Calculated properties

compound; system; method; remark; result
InAs:Si (F-43m, N_Si = 2.8×10²⁰ cm⁻³, 1.56% of In sites); periodic array of neutral dopants, at the undoped r2SCAN+rVV10 lattice, no spin-orbit coupling; TASK on r2SCAN geometries; not checked against measurements; "Fermi level above the conduction band edge (undoped host with as many electrons in rigid bands) 1.131 eV; density of states at the Fermi level (undoped host with as many electrons in rigid bands) 1.2e+21 per eV per cm³"
Ge (Fd-3m) with Bi on 1.85% of the Ge sites (8.1×10²⁰ cm⁻³); periodic array of neutral dopants, at the undoped r2SCAN lattice, no spin-orbit coupling, conduction band edge taken at L; TASK on r2SCAN geometries; not checked against measurements; "Fermi level above the conduction band edge (undoped host with as many electrons in rigid bands) 0.458 eV; density of states at the Fermi level (undoped host with as many electrons in rigid bands) 3.9e+21 per eV per cm³"
P42/mnm SnO2 with [Br_O] = 1.7×10²¹ cm⁻³ (3.12% of O sites); periodic array of neutral dopants, at the undoped r2SCAN lattice, site symmetry m, no spin-orbit coupling; TASK on r2SCAN geometries; "not checked against measurements; another form is close in energy, and other methods may prefer it"; Fermi level above the conduction band edge 1.457 eV
InGaZnO4 in the R3m structure with 11.1% Ti occupancy of the Zn positions (dopant density 1.4×10²¹ cm⁻³); crystal with Ga and Zn in separate layers, periodic array of neutral dopants, at the undoped r2SCAN lattice, no spin-orbit coupling; TASK on r2SCAN geometries; not checked against measurements; "Fermi level above the conduction band edge (undoped host with as many electrons in rigid bands) 1.249 eV; density of states at the Fermi level (undoped host with as many electrons in rigid bands) 2.1e+21 per eV per cm³"